First-principles data

Q: What does DFT (r2SCAN) give for interstitial Mo in zinc-blende GaAs (F-43m) (neutral)?
A: The distance from Mo to Ga (the 4 nearest Ga) is 2.56 Å, the stretching force constant between Mo and Ga (the 4 nearest Ga) is 5.0 eV/Å², the distance from Mo to As (the 6 nearest As) is 2.87 Å and the stretching force constant between Mo and As (the 6 nearest As) is 2.6 eV/Å².